Calculated properties

compound, system, method, remark, "classical activation energy for hole capture at charge +2, from the CC diagram [eV]", hole capture barrier from Marcus theory (initial charge state +2) [eV]
monoclinic hafnium(IV) oxide, "ruthenium interstitial (Ru_i), total spin moment of 1 μB in the +3 charge state and 2 μB in the +2 charge state", DFT-HSE06, "a lower electronic state was found; the spin is unsure; the host also self-traps holes; such barriers missed their lab check, and real ones can be far lower", 0.07, 0.00